Simulation summary

r²SCAN predicts that an O atom (of a hydroxyl; neighbours Ga at 1.86 Å (which has 5 O), In at 2.11 Å (6 O); H at 1.015 Å; 1.01 Å from the defect) at interstitial H (charge +1; as a hydroxyl; nearest metals Ga at 2.3 Å, In at 2.7 Å, In at 2.7 Å, In at 2.9 Å and In at 2.9 Å) in amorphous indium gallium zinc oxide with an atomic ratio of In:Ga:Zn = 3:1:2 (remark: such values missed their lab check; a learned potential made the glass; includes a lasting rearrangement of the glass) has a quadrupole coupling C_Q of ¹⁷O of 5.76 MHz and a field-gradient asymmetry η of 0.48.
r2SCAN+rVV10 gives the reaction C2H5* + H* → C2H6(g) (recombinative desorption) at two top atoms that face each other across a trough (In-C2H5 and P-H) on otherwise uncovered (110) surface of InP (1.47 nm² cell) a zero-point correction to the activation barrier of -0.07 eV and a zero-point correction to the reaction energy (to the separated products) of 0.06 eV.
r2SCAN+rVV10//rev-vdW-DF2 predicts that Ir(acac)3* → Ir(acac)2* + acac* on Si-precovered Ir(111) (7.4 Si/nm²) (1.61 nm² cell, acac: acetylacetonate) (remark: the same calculation in rev-vdW-DF2 missed its lab check on clean surfaces' barriers; the clean surface was searched harder than the layer; DFT didn't follow the whole path; the clean surface's value is doubtful) has an energy of the transition state less that on the clean surface, both relative to the gas of 0.25 eV.
HSE predicts that a substitutional Sn impurity at the Si site paired with a substitutional P impurity at the Si site (Sn_Si–P_Si) in low quartz (silica) (in its lowest form at each charge) (remark: the supercell may bias an open shell's anisotropy; not checked against measurements) has a slope of the formation energy with tensile biaxial strain in the (001) plane (charge 0) of -30 meV/%, a slope of the formation energy with tensile strain under uniaxial stress along [100] (charge 0, minimum over orientations) of -37 meV/% and a slope of the formation energy with tensile strain under uniaxial stress along [100] (charge 0, maximum over orientations) of 18 meV/%.
DLPNO-CCSD(T)/CBS//B3LYP-D4 plus ωB97M-V/SMD solvation gives the conversion of NH2OH and SiF(OH)2(CH2SiH3) to SiH3(CH3) and SiF(OH)2(ONH2) in an aqueous medium (undissociated molecules at 1 mol/L in pure water, no explicit solvent) (remark: checked against only a few measurements) a Gibbs energy of reaction at 25 °C of -78.0 kJ/mol.
rev-vdW-DF2 gives CH2C(CH)NH2* → CH2C(CH)NH* + H*, Al/Cu-terminated θ-CuAl2(101) (remark: not checked against measurements; the surface itself rearranges; a pose that displaces a surface atom is lower) a reaction energy (each species adsorbed separately) of -0.04 eV.
RPBE//rev-vdW-DF2 predicts that CHOH(ads) on Rh(111) (1.9 CH3C5H4/nm² preadsorbed) (1.57 nm² cell) (remark: the same calculation in rev-vdW-DF2 missed its lab check on clean surfaces; the clean surface's cell may differ in width) has a change in adsorption energy from the clean surface (positive if weaker) of 0.16 eV.
r²SCAN gives zinc and silicon co-doped zinc blende Al0.67Sc0.33N, 8.33 at.% Zn and 8.33 at.% Si on the cation sublattice (stress-free, one quasi-random Al24Sc16Si4Zn4N48 cell) (remark: not checked against measurements) an energy relative to the wurtzite phase of 72.2 meV per formula unit.
rev-vdW-DF2 predicts that the band of the O-H stretch of OH bonded to two Al (2 modes per cell) at the reacting site after the step O-H* + O-SiMe2(NMe2)* → (O)2SiMe2* + HNMe2 (earlier: SiMe2(NMe2)2 binds at O-H and loses NMe2 as HNMe2) on hydroxylated α-Al2O3(0001), with 15.3 bridging OH per nm² (1.4 nm² cell) (remark: such values missed their lab check in r2SCAN+rVV10; the product may have lower forms) has a harmonic wavenumber (intensity-weighted mean) of 3727 cm-1.
HSE predicts that scandium and tungsten co-doped ZrO2, monoclinic P21/c polymorph, 6.25% and 3.12% of cation sites respectively (stress-free, one quasi-random Zr29Sc2WO64 cell) (remark: not checked against measurements) has a mean optical permittivity of 4.54.
r2SCAN+rVV10 predicts that the reaction Si-O + H2 → Si-H + H-O of one molecule with one Si-O bond in amorphous-phase ZrSiO4 (at one 1.65 Å bond picked as typical, with the attacked Si bonded to 4 O, and the leaving O to 1 Si and 2 Zr at angles of 98° and 139° to the bond, with the molecule beside it, before it reacts) (remark: a learned potential made the glass) has a distance from the attacked Si to the leaving O of 1.64 Å, a distance from the attacked Si to the molecule's attacking H of 3.39 Å, a distance from the molecule's attacking H to the transferred H of 0.75 Å and a distance from the leaving O to the transferred H of 4.64 Å.
HSE06 ΔSCF on r2SCAN geometries gives an In atom (neighbours O at 2.09, 2.23, 2.24, 2.34 and 2.58 Å; H at 1.83 Å; nearest metal In at 3.19 Å; 1.83 Å from the defect) at an O vacancy with one H 3.3 Å away (charge -1; as H on metal; the missing O was bonded to 3 In; the metals nearest to the vacant site are In at 1.4 Å, In at 1.9 Å, In at 2.3 Å, In at 3.1 Å and In at 3.8 Å) in amorphous In2O3 (remark: not checked against measurements; a learned potential made the glass; metals trap two of the electrons, and in HSE06 such forms are almost never as stable as charge +1; without the cell's charged background, about 0.2 eV higher per unit of positive charge) a core-level In 3d binding-energy shift (relative to its element's mean in the defect-free film) of 0.16 eV.
rev-vdW-DF2 gives the reaction Ni(iPr-amd)* → Ni* + iPr-amd* on Al-terminated NiAl(100) (iPr-amd: N,N'-diisopropylacetamidinate) (remark: this method missed its lab check; no saddle was found on the path) an energy of the proposed path's top above the adsorbed reactant of 0.74 eV.
HSE predicts that interstitial oxygen near the interface between amorphous Al2O3 and the underlying amorphous InGa3Zn2O8 (2.2 Å into the amorphous InGa3Zn2O8 from interface 1, bonded to 1 Al + 1 In + 1 Zn at charge +2, bonded to 2 Al + 1 Ga + 1 Zn at charge -2) (remark: one site in one model; a metastable level; includes a wider rearrangement of the stack; the defect moves or rebonds away from this site; not converged with the cell's size; this method missed its lab check; includes rebonding) has a mass-weighted displacement ΔQ between the charge states (+1/0) of 22.3 amu^½ Å.
HSE06 (relaxed in HSE06) predicts that the F_O defect in a-In-Ga-Zn-O with a cation ratio of In:Ga:Zn = 1:3:6 (mean over sites) (remark: a learned potential made the glass; not checked against measurements; a lower hop is often missed; one hop doesn't show how mobile it is) has a lowest single-hop barrier (charge +1, F moves to another place) of 1.38 eV.
r2SCAN+rVV10 predicts that Ge,Ti-codoped polar orthorhombic ZrO2 (Pca2₁) with 3.12% Ge and 3.12% Ti on the cation sites (stress-free, one quasi-random Zr30GeTiO64 cell, uniform polarization reversal through the tetragonal structure) has a mean travel of the anions relative to the cations of 0.518 Å and an effective charge of an anion over its travel of -1.96 e.